Within PBEsol+U, Sn2Mo6O (space group Fm-3m) is found to have a mean atomic volume of 15.6 Å³/atom.

GaInAg2Se2Te2 (space group C2) (+2% (001) biaxial strain) was studied in hybrid DFT (HSE06), where its mean atomic volume equals 30.3 Å³/atom.

Pd5ZnAs (space group P4/mmm) was studied in MACE-MPA-0 (machine-learned potential), where its bulk elastic modulus equals 138 GPa.

NaK2RbCl4 (space group P2/m) was studied in TM, where its formation energy equals -2.00 eV atom⁻¹.

ZrLiRb2OF5 (space group I4mm) was studied in SevenNet-l3i5 (machine-learned potential), where its minimum optical phonon frequency ω_min at the Γ point (imaginary modes negative) equals 60.17 cm⁻¹.

Within DFT (r2SCAN), MnFeO3 (space group R-3) is found to have a formation energy of -1.87 eV atom⁻¹.

Within DFT (LDA), VF5 (space group P4/n) (under an applied pressure of 6 GPa) is found to have a calculated Eg (direct) of 3.426 eV.

Mg2CuPd (space group P4/mmm) was studied in DFT (r2SCAN), where its minimum optical phonon frequency ω_min at the Γ point (imaginary modes negative) equals 52.80 cm⁻¹.

AlGaSc2N4 (space group P4mm) was studied in DFT (r2SCAN), where its calculated Eg (direct) equals 0.719 eV.

Within PBEsol on HSE06 bands with spin–orbit coupling, ordered Si0.5Sn0.5 (space group Imm2) is found to have a mean electron mobility transverse to the applied stress at 300 K of 2751 cm²/Vs, a hole mobility at 300 K averaged over x, y and z of 3066 cm²/Vs, a longitudinal hole mobility μh (along the stress, T = 300 K) of 5969 cm²/Vs and an average hole mobility perpendicular to the stress at 300 K of 1614 cm²/Vs.

PbSiS4 (space group I-4) was studied in PET-OMAD-S (machine-learned potential) (remark: without LO-TO splitting), where its ω_max(Γ) equals 523 cm⁻¹.

Within r2SCAN+D4, Zn3Cd2Se2Te3 (space group R3m) is found to have a harmonic mean of the directional hole effective masses of 0.300 mₑ.

PbSn2Si5 (space group P-42m) was studied in TPSS, where its density of states N(E) averaged over approximately EF ± 0.2 eV equals 0.018 states/eV per atom.

Ga2AlSb2As (space group Imm2) was studied in DFT (r2SCAN), where its harmonic mean of the directional hole effective masses equals 0.133 mₑ.

Sn7STe6 (space group R-3m) was studied in DFT (r2SCAN), where its mean atomic volume equals 31.1 Å³/atom.

MoVSi2C4 (space group P3m1) was studied in r2SCAN-L, where its formation energy equals 0.00 eV atom⁻¹.

Within MACE-MPA-0 (machine-learned potential), InAuPd2 (space group P4/mmm) is found to have a formation energy of -0.43 eV atom⁻¹.

Within TPSS, PdPtFe2 (space group P4/mmm) (remark: doubtful: it includes the strain energy of another functional's geometry) is found to have a formation energy of -0.14 eV atom⁻¹.

LaAuSO2 (space group P21) (-1.2% biaxial strain in the (001) plane) was studied in SCAN, where its calculated Eg (direct) equals 1.825 eV.

PtV4 (space group C2/m) was studied in DFT (PBEsol), where its bulk elastic modulus equals 228 GPa.

Within DFT (PBEsol), Al2Ga2PAs3 (space group Fmm2) (-0.75% (001) biaxial strain) is found to have a calculated band-gap energy of 1.15 eV.

MgO ([001] axis strained uniaxially by +2%) was studied in evGW0@r2SCAN, where its calculated band-gap energy equals 8.00 eV. Experimentally, unstrained MgO (rock-salt, Fm-3m) has a band gap of 7.8 eV (approximate).

Within DFT (r2SCAN), Na3AsSe4 (space group I-43m) is found to have a mean atomic volume of 24.9 Å³/atom.

Within r2SCAN+SOC, AlPt4Ti (space group Cmmm) (same cell size and shape as TiCu4Al) is found to have a density of states N(E) averaged over approximately EF ± 0.2 eV of 0.545 states/eV per atom.

Within DFT (r2SCAN), Ag7Si (space group Fm-3m) is found to have a minimum optical phonon frequency ω_min at the Γ point (imaginary modes negative) of 16.38 cm⁻¹.

Within DFT (PBEsol), Al3Cu2 (space group P-3m1) (+1.2% [11-20]/[0001] shear strain) is found to have a density of states N(E) averaged over approximately EF ± 0.2 eV of 0.250 states/eV per atom, an E_strained − E_unstrained of 0.390 meV atom⁻¹ and a shearing stress (τ) of 0.680 GPa.

Within DFT (PBEsol), ordered Mg0.4Cd0.6S (space group I-4m2) (same cell size and shape as Mg2Cd3Se5) is found to have a calculated Eg (direct) of 1.386 eV.

Within hybrid DFT (HSE06), Fe3MoAl2 (space group P3m1) is found to have a formation energy of -0.06 eV atom⁻¹.

Within MACE-MPA-0 (machine-learned potential), Au2Sr3BaO4I2 (space group Cm) is found to have a formation energy of -2.00 eV atom⁻¹.

Within PET-MAD-S 1.6 (machine-learned potential), ordered Rb2Se0.5Te0.5 (space group P4/mmm) (remark: without LO-TO splitting) is found to have an ω_max(Γ) of 98 cm⁻¹.

Within TM, GaTi2N (space group R3m) is found to have a density of states N(E) averaged over approximately EF ± 0.2 eV of 0.455 states/eV per atom and a mean carrier speed at the Fermi energy of 3.481 10⁵ m/s.

Within DFT (r2SCAN), CuKCl2 (space group I-42d) (+1.5% biaxial strain in (001), no Poisson relaxation) is found to have an average nearest-neighbor distance of 2.557 Å, a distance from chlorine to the closest atom in its first coordination shell of 2.347 Å and a longest Cl–X distance (X = first-shell neighbor) of 2.347 Å.